Computed values

F-43m InP(100) on F-43m CdS(100), fit 2 / r2SCAN+rVV10 with HSE06 band edges (remark: this method missed its lab check) / conduction-band offset (film minus the substrate) -0.12 eV; vs measured: the interface of InP with CdS: conduction band offset 0.3 eV (in size, (100) face, crystalline CdS on InP(100), photoemission)
aluminum antimonide (110) on copper gallium telluride (110) / r2SCAN+rVV10 with HSE06 band edges (remark: this method missed its lab check) / conduction-band offset (film minus the substrate) 0.40 eV
copper aluminum ditelluride (110) on indium phosphide (110) / r2SCAN+rVV10 (remark: this method missed its lab check) / conduction-band offset (film minus the substrate) 1.20 eV